Simulation summary

NbWO4 [Cmmm, orthorhombic] was studied in r²SCAN, where its density of states N(E) averaged over approximately EF ± 0.2 eV equals 0.484 states/eV per atom. Within GGA-PBEsol, AgCuAl2 [Cmme, orthorhombic] is found to have a density of states N(E) averaged over approximately EF ± 0.2 eV of 0.296 states/eV per atom. CaAg5 [P6/mmm, hexagonal] was studied in GGA-PBEsol, where its density of states N(E) averaged over approximately EF ± 0.2 eV equals 0.392 states/eV per atom, its Drude ħω_p (rms average over x, y and z) equals 6.975 eV, its intraband plasma frequency ωp (E ∥ ab) equals 6.103 eV, its Drude ħω_p (c-axis component) equals 8.454 eV, its bulk resistivity × MFP, directional mean equals 10.56 10⁻¹⁶ Ω m² and its product of resistivity and electron mean free path in the ab plane equals 13.07 10⁻¹⁶ Ω m². Within r²SCAN, V5Pt [Cmmm, orthorhombic] is found to have a density of states N(E) averaged over approximately EF ± 0.2 eV of 0.802 states/eV per atom. Within r²SCAN, MoCuAl [Fmmm, orthorhombic] is found to have a density of states N(E) averaged over approximately EF ± 0.2 eV of 0.453 states/eV per atom, a Drude ħω_p (rms average over x, y and z) of 3.893 eV and a bulk resistivity × MFP, directional mean of 15.30 10⁻¹⁶ Ω m². MgSi2 [R-3m, rhombohedral] was studied in HSE, where its density of states N(E) averaged over approximately EF ± 0.2 eV equals 0.222 states/eV per atom and its average electron speed at the Fermi level equals 8.598 10⁵ m/s. MoAl [P63/mmc] was studied in MS-B86bl, where its density of states N(E) averaged over approximately EF ± 0.2 eV equals 0.632 states/eV per atom and its average electron speed at the Fermi level equals 6.023 10⁵ m/s. Within HSEsol, Ta3Mo2 [I4/mmm, tetragonal] is found to have a density of states N(E) averaged over approximately EF ± 0.2 eV of 0.746 states/eV per atom. Ti3Ir2Pt [P4/mmm, tetragonal] (+2.4% biaxial strain in the (001) plane) was studied in r²SCAN, where its density of states N(E) averaged over approximately EF ± 0.2 eV equals 1.035 states/eV per atom, its energy difference ΔE with respect to the unstrained lattice equals 15.83 meV per atom and its average in-plane normal stress (+ tensile, − compressive) equals 5.251 GPa. Within HSE03+SOC, HfZrCSb [P-6m2, hexagonal] is found to have a density of states N(E) averaged over approximately EF ± 0.2 eV of 0.426 states/eV per atom. Mo2IrNi [Pmm2, orthorhombic] was studied in optB86b-vdW, where its density of states N(E) averaged over approximately EF ± 0.2 eV equals 0.765 states/eV per atom and its average electron speed at the Fermi level equals 3.925 10⁵ m/s. KCO3 [R-3c, rhombohedral] was studied in mTASK, where its density of states N(E) averaged over approximately EF ± 0.2 eV equals 1.109 states/eV per atom.